First-principles data

r2SCAN run on zincblende Ge₀.₅Si₀.₅, tantalum interstitial (Taᵢ) finished: closest tantalum–silicon distance, charge state 0 = 2.42 Å, closest tantalum–silicon distance, charge state -1 = 2.42 Å